Relaxed structures from a DFT study of B substituting for Si at the metastable form of the coincidence interface of Si-terminated NiSi2(111) with O-terminated α-quartz SiO2(0001)

They can include metastable forms and reference structures, such as a clean host or a free molecule. Learned potentials proposed many of the starting structures, and made any amorphous part.

A slab (BNi37O48Si93, net moment 3.8 μB), relaxed in r2SCAN with the first 33 atoms held:
179
Lattice="9.52 3.2978 0 -7.616 6.5957 0 0 0 39.92" pbc="T T F"
Si -4.725 6.438 15.118
Si 0.007 7.894 15.111
Si -1.216 3.281 15.294
Si 3.422 4.505 15.457
O 3.299 1.285 15.722
O 0.062 6.481 15.89
O -1.65 4.631 16.091
O -0.281 2.346 16.247
O 0.057 9.114 16.187
O -5.008 5.403 16.331
O 2.869 5.795 16.277
O 3.897 3.492 16.68
Si -0.904 5.771 17.042
Si 3.814 1.872 17.183
Si 0.181 2.374 17.831
Si 2.185 5.782 17.799
Si 0.182 8.958 17.827
Si -5.48 5.61 17.904
Si 5.989 5.664 18.043
Ni -1.783 7.681 18.413
Ni 2.107 1.283 18.648
Ni 0.314 4.602 18.624
Ni 4.049 4.513 18.654
Ni 2.094 7.889 18.708
Ni -3.618 4.494 18.822
Ni 7.812 4.509 18.758
Si 5.904 3.304 19.25
Si 0.221 0.179 19.264
Si 2.149 3.438 19.348
Si -1.619 3.474 19.327
Si -3.626 6.698 19.329
Si 3.986 6.716 19.282
Si 0.19 6.78 19.31
O 2.366 9.022 6.498
O -2.16 7.376 6.634
O 0.921 4.12 6.865
O 5.605 5.745 6.885
O 2.718 2.308 7.58
O 7.406 3.976 7.665
O -0.723 0.844 8.049
Si 1.934 9.234 8.041
O 4.072 2.456 8.07
Si 1.76 3.574 8.132
Si -2.753 7.575 8.123
Si 6.478 5.286 8.164
O -3.747 6.404 8.602
O 0.892 8.162 8.635
O -2.022 3.09 8.764
O 2.733 4.647 8.854
O -6.348 6.036 9.07
O 0.669 3.003 9.19
O 5.406 4.818 9.291
O -1.659 7.824 9.289
Si -4.889 6.228 9.723
Si -0.811 3.177 9.826
Si -0.18 8.155 9.832
Si 3.929 4.667 9.937
O -0.833 4.639 10.507
O 7.41 2.967 10.631
O -4.492 4.938 10.627
O 2.664 0.953 10.652
O 3.83 3.35 10.871
O 3.707 5.947 10.898
O 0.283 7.016 10.878
O -1.076 2.081 10.985
Si 3.141 2.119 11.643
Si -0.282 5.692 11.583
Si 7.877 4.063 11.708
Si 4.316 7.218 11.66
O 3.102 8.007 12.358
O 1.823 2.607 12.46
O 0.938 5.093 12.478
O -1.551 6.09 12.5
O 4.266 1.532 12.644
O 9.078 3.498 12.619
O 6.614 4.413 12.675
O 5.366 6.723 12.804
Si 1.166 3.764 13.372
Si -2.432 7.06 13.414
Si 2.332 8.979 13.363
Si 5.895 5.463 13.666
O -0.31 3.441 13.964
O -3.429 6.056 14.234
O 1.32 8.034 14.207
O -6.095 6.473 14.271
O -1.41 7.942 14.333
O 4.644 4.796 14.466
O 2.167 3.958 14.629
O -2.6 2.6 14.844
Si -1.712 7.78 20.76
Si 2.134 1.241 20.898
Si 0.259 4.533 20.887
Si 4.04 4.471 20.884
Si 2.121 7.826 20.936
Si -3.534 4.549 21.003
Si 7.843 4.53 20.964
Ni 0.225 0.136 21.729
Ni 5.943 3.37 21.675
Ni -3.587 6.742 21.745
Ni 0.199 6.732 21.714
Ni 4.05 6.693 21.674
Ni -1.635 3.429 21.759
Ni 2.147 3.43 21.758
Si -5.487 5.616 22.434
Si 2.119 5.636 22.427
Si 5.955 5.592 22.417
Si 0.228 8.915 22.449
Si 0.255 2.323 22.467
Si 4.039 2.321 22.467
Si -1.678 5.641 22.468
Si 0.225 0.13 24.037
Si -1.662 3.429 24.049
Si 2.145 3.428 24.042
Si 5.939 3.398 23.993
Si -3.578 6.731 24.033
Si 0.211 6.728 24.018
Si 4.038 6.718 23.999
Ni 5.938 5.597 24.746
Ni 0.251 2.326 24.809
Ni 4.042 2.321 24.814
Ni -5.484 5.621 24.784
Ni -1.686 5.635 24.82
Ni 2.125 5.645 24.771
Ni 0.223 8.915 24.803
Si -3.585 4.501 25.542
Si 0.227 4.535 25.544
Si 4.023 4.522 25.536
Si 7.851 4.527 25.541
Si 2.146 1.222 25.587
Si -1.682 7.829 25.601
Si 2.134 7.829 25.566
Si 0.249 2.337 27.134
Si -5.464 5.63 27.135
Si 2.12 5.64 27.112
Si 5.932 5.593 27.089
Si -1.693 5.655 27.149
Si 0.233 8.92 27.143
Si 4.038 2.311 27.153
Ni -3.578 4.481 27.848
Ni 4.002 4.508 27.828
Ni 7.86 4.532 27.835
Ni 0.218 4.554 27.842
Ni 2.142 1.23 27.917
Ni -1.676 7.846 27.944
Ni 2.152 7.837 27.885
Si -1.656 3.429 28.639
Si 4.029 6.691 28.645
Si 0.251 0.14 28.689
Si 2.088 3.428 28.72
Si 5.934 3.464 28.684
Si -3.573 6.693 28.706
Si 0.235 6.754 28.664
Si -3.577 4.416 30.225
Si 4.008 4.44 30.185
Si 7.927 4.517 30.171
Si 0.166 4.629 30.206
Si 2.173 7.815 30.257
Si 2.21 1.259 30.375
Si -1.737 7.928 30.44
Ni -1.653 3.368 30.929
Ni 6.018 3.673 30.942
Ni -3.564 6.518 30.947
Ni 4.072 6.584 30.89
Ni 0.211 6.829 30.911
Ni 0.311 0.122 30.955
Ni 1.954 3.568 31.025
Ni 4.008 2.327 31.22
B 6.032 5.753 31.219
Si -1.622 5.64 31.744
Si 0.228 8.993 31.738
Si -5.463 5.512 31.795
Si 0.208 2.293 31.884
Si 2.015 5.808 31.91
Si 3.489 3.835 32.715
Ni 5.067 5.314 32.819
Si -2.258 2.077 33.017
Si -0.971 3.957 33.281
Si 3.604 6.93 33.32
Si 9.029 3.657 33.381

A slab (Ni37O48Si94, net moment 3.8 μB), relaxed in r2SCAN with the first 33 atoms held:
179
Lattice="9.52 3.2978 0 -7.616 6.5957 0 0 0 39.92" pbc="T T F"
Si -4.725 6.438 15.118
Si 0.007 7.894 15.111
Si -1.216 3.281 15.294
Si 3.422 4.505 15.457
O 3.299 1.285 15.722
O 0.062 6.481 15.89
O -1.65 4.631 16.091
O -0.281 2.346 16.247
O 0.057 9.114 16.187
O -5.008 5.403 16.331
O 2.869 5.795 16.277
O 3.897 3.492 16.68
Si -0.904 5.771 17.042
Si 3.814 1.872 17.183
Si 0.181 2.374 17.831
Si 2.185 5.782 17.799
Si 0.182 8.958 17.827
Si -5.48 5.61 17.904
Si 5.989 5.664 18.043
Ni -1.783 7.681 18.413
Ni 2.107 1.283 18.648
Ni 0.314 4.602 18.624
Ni 4.049 4.513 18.654
Ni 2.094 7.889 18.708
Ni -3.618 4.494 18.822
Ni 7.812 4.509 18.758
Si 5.904 3.304 19.25
Si 0.221 0.179 19.264
Si 2.149 3.438 19.348
Si -1.619 3.474 19.327
Si -3.626 6.698 19.329
Si 3.986 6.716 19.282
Si 0.19 6.78 19.31
O 2.37 9.019 6.5
O -2.164 7.372 6.632
O 0.913 4.114 6.869
O 5.607 5.742 6.88
O 2.713 2.302 7.581
O 7.408 3.973 7.662
O -0.722 0.84 8.049
Si 1.934 9.231 8.042
O 4.067 2.451 8.07
Si 1.756 3.568 8.134
Si -2.757 7.571 8.121
Si 6.479 5.282 8.161
O -3.751 6.399 8.601
O 0.89 8.159 8.633
O -2.023 3.087 8.764
O 2.73 4.641 8.853
O -6.35 6.032 9.075
O 0.666 2.997 9.195
O 5.405 4.812 9.285
O -1.661 7.819 9.287
Si -4.89 6.227 9.724
Si -0.815 3.174 9.828
Si -0.183 8.152 9.829
Si 3.929 4.664 9.934
O -0.834 4.638 10.506
O 2.665 0.954 10.649
O 7.405 2.965 10.626
O -4.491 4.94 10.632
O 3.831 3.35 10.873
O 3.709 5.947 10.89
O 0.281 7.015 10.877
O -1.085 2.081 10.988
Si 3.142 2.119 11.642
Si -0.283 5.69 11.582
Si 7.879 4.056 11.707
Si 4.324 7.211 11.66
O 3.114 7.99 12.375
O 1.823 2.607 12.46
O 0.938 5.091 12.476
O -1.551 6.088 12.501
O 4.266 1.53 12.643
O 9.093 3.487 12.599
O 6.624 4.395 12.688
O 5.382 6.708 12.792
Si 1.166 3.763 13.371
Si -2.432 7.058 13.414
Si 2.337 8.974 13.362
Si 5.901 5.454 13.667
O -0.31 3.44 13.963
O -3.43 6.054 14.233
O 1.318 8.037 14.206
O -6.096 6.475 14.272
O -1.41 7.94 14.334
O 4.644 4.796 14.465
O 2.167 3.959 14.629
O -2.599 2.597 14.847
Si -1.712 7.779 20.759
Si 2.135 1.24 20.899
Si 0.259 4.534 20.887
Si 4.037 4.471 20.883
Si 2.125 7.827 20.936
Si -3.536 4.546 21.004
Si 7.843 4.528 20.963
Ni 0.227 0.138 21.732
Ni 5.939 3.371 21.667
Ni -3.585 6.738 21.746
Ni 0.203 6.735 21.712
Ni 4.048 6.69 21.682
Ni -1.634 3.426 21.755
Ni 2.144 3.429 21.76
Si -5.487 5.615 22.435
Si 2.116 5.634 22.434
Si 5.957 5.59 22.419
Si 0.226 8.919 22.442
Si 0.253 2.324 22.474
Si 4.038 2.32 22.463
Si -1.673 5.637 22.463
Si 0.226 0.132 24.039
Si -1.658 3.424 24.044
Si 2.141 3.425 24.045
Si 5.932 3.402 23.985
Si -3.574 6.724 24.034
Si 0.215 6.732 24.016
Si 4.035 6.713 24.008
Ni 0.248 2.326 24.821
Ni 4.041 2.315 24.808
Ni -5.484 5.618 24.787
Ni -1.672 5.627 24.81
Ni 2.116 5.638 24.787
Ni 5.942 5.596 24.751
Ni 0.213 8.929 24.789
Si -3.574 4.504 25.533
Si 4.024 4.516 25.529
Si 2.118 7.836 25.548
Si 2.144 1.221 25.589
Si 0.223 4.526 25.58
Si 7.853 4.528 25.561
Si -1.68 7.822 25.586
Si 4.04 2.304 27.146
Si -5.467 5.63 27.133
Si -1.675 5.637 27.142
Si 2.105 5.633 27.127
Si 5.942 5.591 27.091
Si 0.215 8.931 27.127
Si 0.249 2.333 27.151
Ni -3.555 4.485 27.832
Ni 4.008 4.501 27.817
Ni 2.147 1.226 27.919
Ni 0.213 4.535 27.906
Ni 7.864 4.534 27.873
Ni -1.675 7.824 27.915
Ni 2.116 7.857 27.851
Si 4.016 6.716 28.546
Si 0.254 0.141 28.713
Si -1.671 3.413 28.716
Si 2.107 3.416 28.746
Si 5.936 3.439 28.651
Si -3.566 6.692 28.715
Si 0.229 6.751 28.69
Si 4.029 4.431 30.163
Si -3.568 4.452 30.195
Si 7.929 4.494 30.232
Si 2.121 7.853 30.223
Si 0.189 4.595 30.275
Si 2.218 1.25 30.368
Si -1.719 7.844 30.4
Ni 3.996 6.674 30.742
Ni 6.039 3.509 30.897
Ni 0.23 6.8 30.949
Ni 0.337 0.127 30.991
Ni -1.666 3.361 31.045
Ni -3.554 6.503 30.969
Ni 2.03 3.572 31.074
Ni 4.029 2.278 31.19
Si 5.826 5.658 31.577
Si -5.449 5.483 31.818
Si -1.619 5.638 31.803
Si 0.255 8.967 31.794
Si 0.239 2.29 31.906
Si 2.077 5.778 31.861
Si 3.679 3.705 32.769
Si 3.807 6.72 33.197
Si -0.778 4.019 33.321
Si 9.186 3.569 33.408
Si -2.033 2.118 33.45
Ni 5.257 5.025 33.556

A slab (BNi37O48Si93, net moment 3.8 μB), relaxed in r2SCAN with the first 33 atoms held:
179
Lattice="9.52 3.2978 0 -7.616 6.5957 0 0 0 39.92" pbc="T T F"
Si -4.725 6.438 15.118
Si 0.007 7.894 15.111
Si -1.216 3.281 15.294
Si 3.422 4.505 15.457
O 3.299 1.285 15.722
O 0.062 6.481 15.89
O -1.65 4.631 16.091
O -0.281 2.346 16.247
O 0.057 9.114 16.187
O -5.008 5.403 16.331
O 2.869 5.795 16.277
O 3.897 3.492 16.68
Si -0.904 5.771 17.042
Si 3.814 1.872 17.183
Si 0.181 2.374 17.831
Si 2.185 5.782 17.799
Si 0.182 8.958 17.827
Si -5.48 5.61 17.904
Si 5.989 5.664 18.043
Ni -1.783 7.681 18.413
Ni 2.107 1.283 18.648
Ni 0.314 4.602 18.624
Ni 4.049 4.513 18.654
Ni 2.094 7.889 18.708
Ni -3.618 4.494 18.822
Ni 7.812 4.509 18.758
Si 5.904 3.304 19.25
Si 0.221 0.179 19.264
Si 2.149 3.438 19.348
Si -1.619 3.474 19.327
Si -3.626 6.698 19.329
Si 3.986 6.716 19.282
Si 0.19 6.78 19.31
O 2.364 9.021 6.497
O -2.156 7.378 6.636
O 0.925 4.123 6.863
O 5.604 5.745 6.887
O 2.721 2.311 7.579
O 7.405 3.975 7.668
O -0.723 0.844 8.048
Si 1.934 9.235 8.041
O 4.075 2.458 8.071
Si 1.763 3.576 8.131
Si -2.751 7.577 8.124
Si 6.479 5.286 8.166
O -3.745 6.406 8.603
O 0.894 8.163 8.637
O -2.021 3.091 8.764
O 2.735 4.649 8.854
O -6.346 6.038 9.068
O 0.671 3.005 9.188
O 5.408 4.82 9.295
O -1.658 7.826 9.292
Si -4.888 6.23 9.722
Si -0.809 3.178 9.825
Si -0.178 8.157 9.835
Si 3.93 4.668 9.939
O -0.83 4.641 10.505
O 7.412 2.969 10.633
O -4.492 4.939 10.627
O 2.664 0.954 10.651
O 3.829 3.351 10.872
O 3.706 5.948 10.9
O 0.284 7.018 10.881
O -1.071 2.082 10.984
Si 3.141 2.12 11.643
Si -0.282 5.693 11.584
Si 7.876 4.068 11.709
Si 4.313 7.221 11.661
O 3.097 8.014 12.352
O 1.823 2.607 12.46
O 0.939 5.093 12.478
O -1.552 6.088 12.5
O 4.266 1.531 12.644
O 9.073 3.503 12.627
O 6.61 4.422 12.67
O 5.359 6.729 12.81
Si 1.166 3.764 13.372
Si -2.432 7.059 13.414
Si 2.33 8.981 13.364
Si 5.892 5.468 13.666
O -0.311 3.441 13.964
O -3.429 6.056 14.234
O 1.321 8.033 14.208
O -6.095 6.473 14.27
O -1.409 7.942 14.332
O 4.644 4.796 14.466
O 2.167 3.958 14.63
O -2.6 2.601 14.844
Si -1.714 7.781 20.761
Si 2.131 1.244 20.897
Si 0.26 4.535 20.887
Si 4.039 4.471 20.884
Si 2.123 7.83 20.936
Si -3.537 4.548 21.003
Si 7.844 4.528 20.964
Ni 0.227 0.139 21.737
Ni 5.942 3.373 21.677
Ni -3.591 6.741 21.744
Ni 0.202 6.737 21.712
Ni 4.049 6.691 21.678
Ni -1.633 3.428 21.752
Ni 2.146 3.432 21.763
Si -5.489 5.614 22.438
Si 2.117 5.638 22.432
Si 5.958 5.595 22.416
Si 0.254 2.326 22.474
Si 4.038 2.321 22.468
Si -1.676 5.64 22.457
Si 0.229 8.919 22.453
Si 0.225 0.132 24.045
Si -1.657 3.429 24.041
Si 2.144 3.429 24.048
Si 5.936 3.403 23.996
Si -3.585 6.728 24.032
Si 0.211 6.734 24.017
Si 4.037 6.716 24.003
Ni 5.947 5.606 24.747
Ni 0.25 2.33 24.821
Ni 4.043 2.315 24.817
Ni -5.487 5.612 24.791
Ni -1.685 5.634 24.794
Ni 2.116 5.65 24.782
Ni 0.218 8.922 24.805
Si -3.575 4.508 25.546
Si 4.029 4.526 25.506
Si 2.144 1.215 25.589
Si 0.218 4.538 25.558
Si 7.853 4.528 25.557
Si -1.678 7.819 25.599
Si 2.126 7.836 25.579
Si -5.462 5.62 27.146
Si -1.686 5.643 27.13
Si 2.116 5.646 27.123
Si 5.945 5.601 27.093
Si 0.232 8.923 27.149
Si 0.247 2.331 27.15
Si 4.044 2.294 27.154
Ni -3.551 4.493 27.849
Ni 4.014 4.501 27.779
Ni 2.147 1.209 27.915
Ni 7.863 4.533 27.857
Ni 0.203 4.559 27.857
Ni -1.671 7.815 27.931
Ni 2.141 7.849 27.895
Si 5.937 3.44 28.646
Si 4.048 6.69 28.614
Si 0.246 0.147 28.746
Si -1.662 3.417 28.715
Si 2.099 3.432 28.651
Si -3.568 6.675 28.727
Si 0.238 6.758 28.717
Si 4.004 4.407 30.11
Si 7.907 4.501 30.229
Si 0.18 4.646 30.221
Si -3.539 4.412 30.265
Si 2.176 7.854 30.285
Si 2.238 1.255 30.356
Si -1.748 7.862 30.418
Ni 4.079 6.621 30.819
Ni 5.984 3.523 30.873
Ni 1.978 3.568 30.894
Ni 0.328 0.153 31.036
Ni -1.591 3.382 31.016
Ni -3.562 6.521 30.977
Ni 0.24 6.832 30.99
Ni 3.989 2.307 31.347
Si -5.447 5.473 31.821
Si -1.625 5.647 31.798
Si 0.202 9.014 31.773
Si 2.052 5.791 31.898
Si 0.298 2.32 32.005
Si 5.987 5.527 32.057
Ni 3.867 4.577 32.352
B -1.727 2.339 32.994
Si 2.622 2.793 33.053
Si 4.011 6.756 33.253
Si 8.814 3.828 33.435
Si -0.89 4.049 33.401

A slab (BNi37O48Si93, net moment 3.7 μB), relaxed in r2SCAN with the first 33 atoms held:
179
Lattice="9.52 3.2978 0 -7.616 6.5957 0 0 0 39.92" pbc="T T F"
Si -4.725 6.438 15.118
Si 0.007 7.894 15.111
Si -1.216 3.281 15.294
Si 3.422 4.505 15.457
O 3.299 1.285 15.722
O 0.062 6.481 15.89
O -1.65 4.631 16.091
O -0.281 2.346 16.247
O 0.057 9.114 16.187
O -5.008 5.403 16.331
O 2.869 5.795 16.277
O 3.897 3.492 16.68
Si -0.904 5.771 17.042
Si 3.814 1.872 17.183
Si 0.181 2.374 17.831
Si 2.185 5.782 17.799
Si 0.182 8.958 17.827
Si -5.48 5.61 17.904
Si 5.989 5.664 18.043
Ni -1.783 7.681 18.413
Ni 2.107 1.283 18.648
Ni 0.314 4.602 18.624
Ni 4.049 4.513 18.654
Ni 2.094 7.889 18.708
Ni -3.618 4.494 18.822
Ni 7.812 4.509 18.758
Si 5.904 3.304 19.25
Si 0.221 0.179 19.264
Si 2.149 3.438 19.348
Si -1.619 3.474 19.327
Si -3.626 6.698 19.329
Si 3.986 6.716 19.282
Si 0.19 6.78 19.31
O 2.37 9.025 6.499
O -2.164 7.371 6.632
O 0.915 4.116 6.868
O 5.606 5.748 6.883
O 2.713 2.304 7.581
O 7.407 3.978 7.661
O -0.723 0.845 8.049
Si 1.934 9.235 8.041
O 4.069 2.453 8.066
Si 1.757 3.571 8.133
Si -2.757 7.572 8.121
Si 6.479 5.286 8.162
O -3.751 6.402 8.603
O 0.89 8.163 8.63
O -2.022 3.09 8.765
O 2.732 4.644 8.852
O -6.351 6.036 9.074
O 0.668 3.001 9.195
O 5.406 4.816 9.287
O -1.661 7.821 9.286
Si -4.891 6.226 9.725
Si -0.813 3.176 9.829
Si -0.182 8.154 9.828
Si 3.929 4.663 9.934
O -0.833 4.637 10.51
O 7.406 2.965 10.627
O -4.494 4.935 10.627
O 2.663 0.949 10.657
O 3.831 3.345 10.867
O 3.708 5.942 10.897
O 0.283 7.015 10.873
O -1.082 2.08 10.986
Si 3.139 2.12 11.643
Si -0.284 5.694 11.582
Si 7.879 4.058 11.707
Si 4.322 7.21 11.66
O 3.111 7.993 12.371
O 1.82 2.613 12.455
O 0.935 5.098 12.482
O -1.555 6.096 12.495
O 9.089 3.489 12.604
O 4.261 1.536 12.651
O 6.622 4.4 12.685
O 5.379 6.713 12.796
Si 1.165 3.767 13.372
Si -2.434 7.062 13.415
Si 2.336 8.975 13.362
Si 5.899 5.456 13.667
O -0.311 3.441 13.963
O -3.429 6.055 14.233
O 1.319 8.036 14.206
O -6.096 6.474 14.271
O -1.41 7.941 14.334
O 4.644 4.796 14.465
O 2.167 3.959 14.629
O -2.599 2.598 14.847
Si -1.713 7.781 20.763
Si 2.131 1.244 20.897
Si 0.259 4.531 20.886
Si 4.04 4.47 20.883
Si 2.121 7.829 20.935
Si 7.843 4.534 20.962
Si -3.535 4.556 21.004
Ni 0.222 0.139 21.73
Ni 5.945 3.374 21.674
Ni 0.202 6.73 21.711
Ni 4.05 6.694 21.667
Ni -1.636 3.432 21.757
Ni 2.146 3.43 21.761
Ni -3.59 6.749 21.754
Si -5.491 5.615 22.429
Si 2.122 5.636 22.426
Si 5.954 5.596 22.415
Si 0.227 8.913 22.445
Si 0.251 2.326 22.465
Si 4.041 2.33 22.473
Si -1.677 5.643 22.465
Si 0.219 0.129 24.036
Si -1.664 3.432 24.046
Si 2.148 3.424 24.046
Si 5.944 3.404 23.992
Si -3.584 6.738 24.042
Si 0.215 6.72 24.017
Si 4.038 6.713 23.991
Ni 5.936 5.604 24.747
Ni 0.244 2.329 24.809
Ni 4.055 2.337 24.827
Ni -5.495 5.608 24.772
Ni -1.69 5.638 24.811
Ni 2.131 5.637 24.77
Ni 0.219 8.903 24.796
Si -3.587 4.508 25.538
Si 0.226 4.541 25.547
Si 7.844 4.517 25.523
Si 2.149 1.218 25.552
Si 4.03 4.535 25.559
Si -1.679 7.826 25.617
Si 2.126 7.819 25.572
Si 0.246 2.337 27.13
Si -5.477 5.613 27.122
Si 2.131 5.643 27.117
Si 5.938 5.604 27.094
Si -1.691 5.651 27.145
Si 0.219 8.907 27.139
Si 4.053 2.334 27.161
Ni 2.162 1.219 27.843
Ni -3.574 4.492 27.834
Ni 7.852 4.513 27.806
Ni 0.223 4.565 27.842
Ni 4.026 4.54 27.876
Ni 2.126 7.824 27.889
Ni -1.684 7.832 27.969
Si 0.248 0.148 28.649
Si -1.655 3.405 28.623
Si 2.105 3.43 28.667
Si 5.957 3.459 28.709
Si -3.586 6.68 28.725
Si 4.032 6.735 28.718
Si 0.219 6.753 28.743
Si 2.193 1.301 30.228
Si -3.522 4.435 30.206
Si 3.999 4.469 30.212
Si 7.898 4.492 30.175
Si 0.171 4.643 30.214
Si 2.111 7.871 30.267
Si -1.763 7.915 30.44
Ni 0.303 0.183 30.885
Ni -1.584 3.342 30.855
Ni 1.957 3.552 30.911
Ni 6.005 3.592 30.965
Ni -3.577 6.522 31.013
Ni 0.169 6.824 31.035
Ni 4.043 6.808 30.993
Ni 3.986 2.302 31.388
Si -1.655 5.53 31.815
Si 2.009 5.761 31.78
Si 0.232 9.036 31.801
Si 6.008 5.689 31.925
Si 0.201 2.312 32.218
Si -5.584 5.681 32.22
B -4.479 7.493 32.446
Ni 3.783 4.656 32.466
Si 2.526 2.748 33.134
Si -1.753 3.564 33.243
Si 0.025 0.069 33.261
Si 4.313 6.747 33.406

A slab (BNi37O48Si93, net moment 3.8 μB), relaxed in r2SCAN with the first 33 atoms held:
179
Lattice="9.52 3.2978 0 -7.616 6.5957 0 0 0 39.92" pbc="T T F"
Si -4.725 6.438 15.118
Si 0.007 7.894 15.111
Si -1.216 3.281 15.294
Si 3.422 4.505 15.457
O 3.299 1.285 15.722
O 0.062 6.481 15.89
O -1.65 4.631 16.091
O -0.281 2.346 16.247
O 0.057 9.114 16.187
O -5.008 5.403 16.331
O 2.869 5.795 16.277
O 3.897 3.492 16.68
Si -0.904 5.771 17.042
Si 3.814 1.872 17.183
Si 0.181 2.374 17.831
Si 2.185 5.782 17.799
Si 0.182 8.958 17.827
Si -5.48 5.61 17.904
Si 5.989 5.664 18.043
Ni -1.783 7.681 18.413
Ni 2.107 1.283 18.648
Ni 0.314 4.602 18.624
Ni 4.049 4.513 18.654
Ni 2.094 7.889 18.708
Ni -3.618 4.494 18.822
Ni 7.812 4.509 18.758
Si 5.904 3.304 19.25
Si 0.221 0.179 19.264
Si 2.149 3.438 19.348
Si -1.619 3.474 19.327
Si -3.626 6.698 19.329
Si 3.986 6.716 19.282
Si 0.19 6.78 19.31
O 2.368 9.024 6.498
O -2.161 7.373 6.634
O 0.92 4.119 6.866
O 5.605 5.747 6.885
O 2.717 2.307 7.58
O 7.406 3.977 7.663
O -0.723 0.845 8.048
Si 1.934 9.235 8.041
O 4.071 2.455 8.068
Si 1.759 3.573 8.132
Si -2.755 7.574 8.122
Si 6.479 5.287 8.163
O -3.749 6.404 8.602
O 0.891 8.163 8.633
O -2.022 3.091 8.764
O 2.733 4.646 8.853
O -6.349 6.037 9.072
O 0.669 3.002 9.191
O 5.407 4.818 9.29
O -1.66 7.823 9.288
Si -4.89 6.228 9.723
Si -0.811 3.177 9.827
Si -0.181 8.155 9.831
Si 3.93 4.666 9.936
O -0.832 4.639 10.508
O 7.408 2.967 10.63
O -4.493 4.937 10.627
O 2.664 0.952 10.654
O 3.831 3.348 10.87
O 3.707 5.945 10.898
O 0.284 7.016 10.876
O -1.078 2.081 10.985
Si 3.14 2.12 11.643
Si -0.283 5.693 11.583
Si 7.877 4.062 11.708
Si 4.318 7.216 11.66
O 3.104 8.002 12.363
O 1.821 2.611 12.457
O 0.937 5.096 12.48
O -1.554 6.093 12.497
O 4.263 1.534 12.647
O 9.082 3.495 12.614
O 6.616 4.41 12.678
O 5.37 6.72 12.802
Si 1.166 3.765 13.372
Si -2.433 7.061 13.414
Si 2.334 8.978 13.363
Si 5.896 5.461 13.666
O -0.311 3.441 13.963
O -3.429 6.056 14.233
O 1.32 8.035 14.207
O -6.095 6.474 14.27
O -1.41 7.941 14.333
O 4.644 4.796 14.465
O 2.167 3.958 14.629
O -2.6 2.599 14.845
Si -1.713 7.782 20.764
Si 2.131 1.243 20.897
Si 0.259 4.534 20.887
Si 4.036 4.473 20.884
Si 2.123 7.83 20.934
Si 7.838 4.535 20.964
Si -3.539 4.551 21.004
Ni 0.219 0.142 21.725
Ni 5.937 3.376 21.676
Ni -3.589 6.744 21.747
Ni 0.205 6.734 21.707
Ni 4.046 6.694 21.681
Ni -1.637 3.432 21.759
Ni 2.144 3.431 21.761
Si -5.494 5.62 22.427
Si 2.116 5.635 22.433
Si 5.954 5.596 22.417
Si 0.224 8.917 22.44
Si 0.252 2.326 22.469
Si 4.035 2.323 22.469
Si -1.674 5.644 22.461
Si 0.214 0.133 24.032
Si -1.654 3.433 24.048
Si 2.148 3.427 24.046
Si 5.932 3.404 23.995
Si -3.58 6.732 24.036
Si 0.221 6.725 24.012
Si 4.037 6.718 24.006
Ni 0.255 2.326 24.811
Ni 4.044 2.319 24.823
Ni -5.496 5.627 24.77
Ni -1.673 5.643 24.806
Ni 2.128 5.639 24.785
Ni 5.947 5.606 24.75
Ni 0.209 8.912 24.783
Si -3.583 4.519 25.512
Si 4.034 4.521 25.535
Si 7.857 4.518 25.532
Si 2.148 1.221 25.598
Si 0.228 4.53 25.56
Si -1.68 7.826 25.615
Si 2.122 7.833 25.552
Si 0.261 2.328 27.142
Si -5.48 5.631 27.123
Si 2.126 5.626 27.128
Si 5.948 5.601 27.093
Si -1.682 5.654 27.142
Si 0.212 8.907 27.13
Si 4.039 2.306 27.17
Ni -3.575 4.521 27.788
Ni 4.031 4.501 27.826
Ni 7.881 4.505 27.809
Ni 2.155 1.219 27.936
Ni 0.216 4.536 27.866
Ni 2.123 7.838 27.856
Ni -1.688 7.833 27.964
Si -1.703 3.406 28.625
Si 4.052 6.703 28.581
Si 0.27 0.13 28.713
Si 2.114 3.426 28.703
Si 5.959 3.462 28.708
Si -3.581 6.675 28.746
Si 0.219 6.731 28.69
Si 7.981 4.505 30.145
Si 3.972 4.426 30.191
Si -3.608 4.472 30.201
Si 0.124 4.567 30.24
Si 2.131 7.791 30.21
Si -1.8 7.922 30.429
Si 2.256 1.281 30.465
Ni 3.984 6.695 30.775
Ni -1.759 3.32 30.872
Ni 1.951 3.517 30.96
Ni 6.135 3.615 30.965
Ni -3.562 6.574 31.008
Ni -7.292 6.672 31.011
Ni 0.166 6.759 30.955
Ni 4.074 2.414 31.465
Si 0.296 8.892 31.657
Si 0.177 2.354 31.836
Si -5.435 5.49 31.81
Si -1.68 5.529 31.783
Si 2.07 5.694 31.784
Ni 4.255 4.825 32.39
Si 6.42 5.348 32.619
B 7.186 3.472 33.105
Si 3.673 6.839 33.204
Si 5.269 3.029 33.269
Si -1.437 3.603 33.252
Si -0.295 0.407 33.365
